{"compound": "O vacancy at the 180° domain wall on (010) in polar orthorhombic (Pca2₁) HfO2", "system": "with the tetragonal pattern kept and the polar layers in register, at +1% biaxial strain across the polar axis, charge 0, defect at (0.25, 0.75, 0.25) of the non-polar parent's cell, 3-fold O site, one defect per 53 Å² of wall, wall moving with oxygen staying in its cation tetrahedron", "method": "r2SCAN+rVV10", "remark": "not checked against measurements", "energy barrier for the domain wall to step through the defect in the easier direction [eV]": 0.145, "barrier to the wall stepping through the defect in the less favorable direction [eV]": 0.145, "ΔE_barrier for the DW to pass the defect, overall, easier direction [eV]": 0.386, "ΔE_barrier for the DW to pass the defect, overall, harder direction [eV]": 0.387, "activation energy for motion of an equal area of pristine domain wall [eV]": 0.315}
{"compound": "substitutional F_O defect at the (010) 180° domain wall of Pca2_1 HfO2", "system": "same tetragonal distortion in both domains, no polar-layer offset, q = +1, defect at nonpolar parent coordinates (0.25, 0.25, 0.25), 4-coordinate O site, 53 Å² of DW per defect, DW motion without O leaving its cation tetrahedron", "method": "LDA on r2SCAN+rVV10 geometries", "remark": "not checked against measurements; uncorrected for its images' field, which can attract the wall; may be far too low, as this method favours a form midway through the step", "energy barrier for the domain wall to step through the defect in the easier direction [eV]": 0.014, "barrier to the wall stepping through the defect in the less favorable direction [eV]": 0.422}
{"compound": "substitutional Y_Hf defect at the (010) 180° domain wall of Pca2_1 HfO2", "system": "with the tetragonal pattern reversed and the polar layers in register, which is locally Pbca, at -2% biaxial strain across the polar axis, charge -1, defect at (0, 0, 0) of the non-polar parent's cell, one defect per 52 Å² of wall, wall moving with oxygen crossing the cation plane", "method": "PBEsol on r2SCAN+rVV10 geometries", "remark": "not checked against measurements; uncorrected for its images' field, which can attract the wall", "energy barrier for the domain wall to step through the defect in the easier direction [eV]": 0.801, "barrier to the wall stepping through the defect in the less favorable direction [eV]": 0.862, "ΔE_barrier for the DW to pass the defect, overall, easier direction [eV]": 0.829, "ΔE_barrier for the DW to pass the defect, overall, harder direction [eV]": 0.862}
{"compound": "Si in place of Al paired with C in place of N at the 180° domain wall on (11-20) in wurtzite AlN", "system": "the armchair inversion boundary, charge 0, defect at (0.333, 0.667, 0) and (0.333, 0.667, -0.5) of the non-polar parent's cell, one defect per 107 Å² of wall, wall moving held flat", "method": "HSE06 on r2SCAN+rVV10 geometries", "remark": "not checked against measurements", "energy barrier for the domain wall to step through the defect in the easier direction [eV]": 1.358, "barrier to the wall stepping through the defect in the less favorable direction [eV]": 2.069, "ΔE_barrier for the DW to pass the defect, overall, easier direction [eV]": 2.057, "ΔE_barrier for the DW to pass the defect, overall, harder direction [eV]": 2.799, "activation energy for motion of an equal area of pristine domain wall [eV]": 2.017}